Formula	Space group	System	Method	Frequency at 50% cumulative lattice thermal conductivity [cm⁻¹]	Frequency at 90% cumulative lattice thermal conductivity [cm⁻¹]
Ba1 Bi2 Sr2	P3̄m1	temperature: 600 K	r²SCAN+rVV10	26	56
Si4 Ti5	Pnma	temperature: 300 K	r2SCAN	92	192
manganese silicon nitride	Pna2₁	temperature: 600 K	r2SCAN	75	148
CsNiI3	P63/mmc	at 300 K	r²SCAN+U+rVV10	29	82
Co1 Ge1 Mn1	P3m1	temperature: 300 K	r2SCAN	75	189
AgAlTeS	Cc	at 300 K	r²SCAN+rVV10	26	186
C2 Ca1 Ni1 O6	R3̄	temperature: 600 K	r²SCAN+U	79	211
KAlF4	P21/m	at 300 K	r2SCAN	116	483
ferroelectric tin hexathiohypodiphosphate	-	temperature: 300 K	r²SCAN+rVV10	24	63
Co1 N2 Sr2	I4/mmm	temperature: 300 K	r2SCAN	88	151
C2 Cs2 Pd1	P3̄m1	temperature: 300 K	r2SCAN	99	224
magnesium indium telluride	I4̄	temperature: 300 K	r²SCAN+rVV10	27	53
Cu1 F2 O2 Sr2	I4/mmm	temperature: 300 K	r2SCAN	78	258
Mn3 Sb1 Te3	P6₃/m	temperature: 300 K	r²SCAN+rVV10	32	67
Ca1 Mg1 O4 Sn1	Imma	temperature: 600 K	r2SCAN	72	227
Ba1 Mn2 O5 Sr1	P4/mmm	temperature: 300 K	r²SCAN+U	69	264
Ni1 O8 P2 V1	P2₁/m	temperature: 600 K	r²SCAN+U	74	168
monoclinic lanthanum cobalt manganese oxide	-	temperature: 300 K	r²SCAN+U	52	223
Pd1 S3 Si1	C2/m	temperature: 300 K	r²SCAN+rVV10	76	192
LaYO2(CN2)	P3m1	at 300 K	r2SCAN	80	154
9R perovskite barium metasilicate	-	temperature: 300 K	r2SCAN	69	255
Sr2CoSi2O7	P-421m	at 300 K	r²SCAN+U	49	159
α-quartz-type boron orthophosphate	-	temperature: 300 K	r2SCAN	112	302
Ga2 Sb4 Sr3	C2/c	temperature: 600 K	r²SCAN+rVV10	31	93
ZnIn2SnP4	I-42m	at 600 K	r2SCAN	50	99
Al2 Mg1 Se4	R3̄m	temperature: 600 K	r²SCAN+rVV10	64	118
BiScO3	R-3	at 300 K	r2SCAN	45	297
CaZr2TeO8	Cmmm	at 600 K	r2SCAN	82	276
calcium hafnium oxide	R3̄	temperature: 300 K	r2SCAN	56	185
Ge1 In2 S1	I4̄2d	temperature: 300 K	r²SCAN+rVV10	36	85
ordered In₀.₅Al₀.₅P	P4̄m2	temperature: 600 K	r2SCAN	56	156
B2 F1 O4 Sb1	P3₂	temperature: 300 K	r2SCAN	52	276